DFT-PBEsol gives a (11-20)-oriented film of CuGdO₂ (roughly 7 angstroms thick, using the ordered phase's crystallographic axes) an ionization potential of 3.80 eV.
HSE12s predicts that a nanosheet of Sn₂CdO₂Br₂ has an ionization potential of 6.50 eV.
hybrid DFT (HSE06) gives the (100) surface of CsH₂I (Pmmn, #59) (10.8 Å slab) an ionization potential of 5.94 eV.
LAK predicts that a nanosheet of InSiS₃ has an ionization potential of 6.43 eV.